Q: What does harmonic transition-state theory on optB88-vdW//rev-vdW-DF2 give for the reaction MoH2Cp2* → MoHCp2* + H* on Mo(110) precovered with 4.6 H per nm² (1.75 nm² cell) (remark: the same calculation in rev-vdW-DF2 missed its lab check on clean surfaces' barriers; an adsorbate's ring lies on the surface, and has nearly left its metal; may be too fast, as any rise to the separated fragments isn't counted)?
A: The log10(k_1/s⁻¹), forward step, T = 200 °C is 12.2, the log10(k_1/s⁻¹), forward step, T = 300 °C is 12.4 and the log10(k_1/s⁻¹), forward step, T = 400 °C is 12.5.

Q: What does harmonic transition-state theory on RPBE//rev-vdW-DF2 give for the reaction CH3OH* → CH3* + OH* on Rh(211) precovered with 1.7 (Cp) per nm² (1.78 nm² cell) (remark: the layer rearranges into a higher form than its reference, and a lower one may exist; the search may have missed a lower arrangement of the layer)?
A: The log10(k_1/s⁻¹), forward step, T = 200 °C is -6.9, the log10(k_1/s⁻¹), forward step, T = 300 °C is -3.4, the log10(k_1/s⁻¹), forward step, T = 400 °C is -0.9, the log10 of the backward rate constant in site⁻¹ s⁻¹ at 300 °C and unit coverages is -12.4 and the log10 of the reactive sticking probability at 300 °C, assuming no blocking by the layer is -20.5.

Q: What does harmonic transition-state theory on RPBE//rev-vdW-DF2 give for CH3OH* → CH2OH* + H* on Ru(10-15) with 2.2 trimethylenemethane units per nm² preadsorbed (1.35 nm² cell, tmm: trimethylenemethane) (remark: the layer rearranges into a lower form than its reference; the layer has a lower arrangement that the search missed; the barrier may be far too high, as the path may not begin at the reactant's lowest pose; counts from the reactant's rearranged layer; the top may be too high, as its layer is in a higher form than the reactant's; the search may have missed a lower arrangement of the layer)?
A: The log10(k_1/s⁻¹), forward step, T = 200 °C is 7.0, the log10(k_1/s⁻¹), forward step, T = 300 °C is 7.8, the log10(k_1/s⁻¹), forward step, T = 400 °C is 8.3 and the log10 of the backward rate constant in site⁻¹ s⁻¹ at 300 °C and unit coverages is 5.7.

Task: estimate the harmonic transition-state theory on r²SCAN+rVV10//rev-vdW-DF2 result for the reaction Ir(hfac)(CO)2* → Ir(hfac)(CO)* + CO* on Ir(111) precovered with 23.0 B per nm² (1.61 nm² cell, hfac: hexafluoroacetylacetonate) (remark: the same calculation in rev-vdW-DF2 missed its lab check on clean surfaces' barriers; the surface itself rearranges; the layer rearranges into a higher form than its reference, and a lower one may exist; the layer has a lower arrangement that the search missed; the search may have missed a lower arrangement of the layer; may be too fast, as any rise to the separated fragments isn't counted).
Answer: log10(k_1/s⁻¹), forward step, T = 200 °C 4.3, log10(k_1/s⁻¹), forward step, T = 300 °C 6.0 and log10(k_1/s⁻¹), forward step, T = 400 °C 7.2